DFT results

At the DD-PBE0 on HSE06 geometries level, O on C's site next to a vacancy of Si in 3C-SiC (space group F-43m) (3C polytype, charge +1, spin 3/2, about C3v symmetry, nucleus: Si with 4 C at 1.88 to 1.89 Å, 4.6 Å from the atom with the most spin, mean of 3 alike) (remark: a state with opposed spins is lower; not HSE06's ground state) shows a net spin on the atom (in its Voronoi cell) of 0.007 electrons.
At the B3LYP-D4/C-PCM level, the second intermediate in the aqueous cleavage of the Si-Ge bond of Si(OSiH3)3-GeH3 (a cluster model of SiGe under its native oxide) by F⁻ (3 further explicit waters, etchant at 1 mol/L, associative path; at this point: with the bond broken and a new group on the center) shows a Si-Ge distance (bond to the leaving group) of 4.129 Å, a Si-F distance (new bond) of 1.608 Å and an angle between the new bond and the bond to the leaving group of 168 degrees.